crystal	symmetry	case	observed	method	remark	result
B4Al2PSb5	#156	-	-	PET-OMat-S (machine-learned potential)	-	mean atomic volume 20.5 Å3/atom
NbSn3Se8	P2/m	-	-	HSE06+D3(BJ)	-	density of states N(E) averaged over approximately E_F ± 0.4 eV 0.168 states/eV per atom
HgCu3S3Te	#160	-	-	SevenNet-l3i5 (machine-learned potential)	-	frequency of the lowest Γ-point optical mode (negative values denote imaginary frequencies) 16.52 cm⁻¹
Nb2Ni	#140	(100) biaxial strain, ε = +0.8%	-	hybrid DFT (HSE06)	-	mean atomic volume 15.5 Å3/atom
Na2RuBr6	R-3	-	-	rVV10	-	calculated band gap 0.00 eV
Nb3Pb	Cmcm	-	-	DFT (PBEsol)	without LO-TO splitting	maximum zone-center phonon frequency (no LO-TO splitting) 224 cm⁻¹
Ca2CdO3	Immm	-	-	SevenNet-0 (machine-learned potential)	-	bulk modulus B_0 110 GPa
zincblende MgSe	-	(110)-plane biaxial strain: +3%, cell clamped out of plane	unstrained MgSe (zinc blende, F-43m): band gap = 4.05 eV (300 K)	hybrid DFT (HSE06)	-	calculated lowest direct band-gap energy E_dir 3.263 eV